Computed values

| Compound | Symmetry | System | Theory | Remark | Result |
|---|---|---|---|---|---|
| amorphous La2Si2O7 | - | one N2 molecule, at one cell's bottleneck, in a ring of 2 La, 3 Si and 5 O atoms, centred 0.7 Å from the nearest atom of the undisturbed glass, closest contact N to O 2.47 Å | r2SCAN on r2SCAN+rVV10 geometries | not checked against measurements; a learned potential made the glass; bonds of the glass change | bottleneck energy of the easiest permeation path through the glass, relative to the permeant in vacuum 2.70 eV |
| boron arsenide | F-43m, cubic | uniaxial strain ⊥ (100), zero transverse strain | r2SCAN meta-GGA | - | bond distance r_B–As (bond with the largest elongation, ε_tensile = 33%) 2.323 Å; bond distance r_B–As (bond with the largest elongation, ε_tensile = 36%) 2.348 Å; bond distance r_B–As (bond with the largest elongation, ε_tensile = 39%) 2.373 Å |
| monoclinic zirconium dioxide | P2₁/c, monoclinic | N(O), at the O site with 3 Zr neighbors (average distance 2.09 Å), spin moment 1 μB in the 0 charge state and 0 μB in the -1 charge state, with the -1 charge state in a metastable structure | HSE06 hybrid DFT | one charge is never the lowest (negative U); such values missed their lab check | Franck–Condon relaxation energy in charge state 0 after a vertical transition from charge state -1 1.15 eV; S (q = 0, from the q = -1 geometry) 26; effective phonon energy ħΩ in charge state 0, along the 0/-1 configuration coordinate 39 meV; Franck–Condon relaxation energy in charge state -1 after a vertical transition from charge state 0 1.16 eV; S (q = -1, from the q = 0 geometry) 25; effective phonon energy ħΩ in charge state -1, along the 0/-1 configuration coordinate 41 meV |
| prereactive complex in the gas-phase abstraction reaction of O atoms with IrH(CO)₄ forming Ir(CO)₄ and OH | - | in the S = 1 spin state | ωB97X-D3(BJ) | - | S_rel (298 K, 1 bar, separated reactants as zero) -100.0 J/(mol K); length of the additional Ir-O bond between the two reactants 2.57 Å; Mayer bond order of the extra iridium–oxygen bond connecting the two reactant fragments 0.28; Σq_Hirshfeld (atoms of reactant 1) 0.24 e; spin density summed over the first reactant's atoms 0.42 |
| SiO₂-covered 4H-SiC(1-100) | - | added Si atom (bonded to 1 O at 1.65 Å and 3 Si at 2.23 to 2.25 Å; 0.2 Å into the amorphous SiO2 from the interface) at Si on C's site (charge 0; 0.2 Å into the amorphous SiO2 from the interface) in a stack | HSE06 hybrid DFT | one small model of the interface | ground-state intrinsic atomic orbital (IAO) charge on the silicon atom 0.37 e |
| polar orthorhombic (Pca21) ZrO2 with Eu on 6.25% of the cation sites and compensating vacancies on 1.56% of the O sites | - | stress-free, one quasi-random Zr30Eu2O63 cell, single domain, axis 1 the long one and 3 along the polarization as counted from fluorite | HSE06 hybrid DFT | not checked against measurements | e33 -0.83 C m⁻²; e31 -1.04 C m⁻²; e32 -1.45 C m⁻²; e15 -0.09 C m⁻²; e24 0.78 C m⁻² |
| substitutional Ti_Si near the interface of Si₄O₅N₂ with an Si(001) substrate | - | d_int = 3.1 Å (in Si, from interface #1) | TASK | one site in one model; shallow levels aren't counted | q(E_F = E_VBM), Si 0.00 e; stable charge state with the Fermi level at the conduction band minimum of Si -1 e |
| carbon | Fd-3m, cubic | Cd(C), charge 0, spin 1, about C3v symmetry, nucleus: C with 4 C at 1.48 to 1.56 Å, 1.48 Å from the atom with the most spin, mean of 3 alike | r2SCAN on HSE06 geometries | - | atomic spin population (Voronoi partitioning) -0.005 electrons |
| bromellite (beryllia) | - | Rh(Be) | r2SCAN meta-GGA | the spin is unsure | unpaired-spin count for q = -3 0.0; m_loc(Rh), q = +2, PAW-sphere projection 0.62 μ_B; m_loc(Rh), q = +1, PAW-sphere projection 1.37 μ_B; m_loc(Rh), q = 0, PAW-sphere projection 2.19 μ_B; m_loc(Rh), q = -1, PAW-sphere projection 1.59 μ_B; m_loc(Rh), q = -2, PAW-sphere projection 0.89 μ_B |
| O vacancy near the Al₂O₃/In-terminated InP(001) interface | - | 3.5 Å into the amorphous Al2O3 from interface 1, the upper cation-terminated (001) face of InP against Al2O3, at a site bonded to 3 Al, Fermi level at the VBM of InP, against O2 molecules | HISS | one site in one model; includes a wider rearrangement of the stack; a lower structure may be missing; not checked against measurements | formation energy (q = +2) 3.37 eV |
| Ru2Al3 | I4/mmm | Pt migration by the vacancy mechanism, starting from Pt on Al's site and a vacancy of Al, whose lowest pair has Pt moved to Ru's site | PBEsol on r2SCAN geometries | not checked against measurements; the host rearranges differently round the pair and the lone vacancy | E_b(solute–vacancy), with E_b > 0 for attraction 0.73 eV |
| Hf(NMe2)4 adsorbed on GaN(10-10), with one OH on each top Ga and one H on each top N | - | coverage 1.01 per nm², reacted: split into HfC6H18N3 (on O) and C2H7N (with H from the surface, unbound), 1 Hf-N bond opened | r2SCAN+rVV10 | not checked against measurements; other products may be lower | ΔE_ads, reactive, from the gas phase (exothermic < 0) -2.37 eV |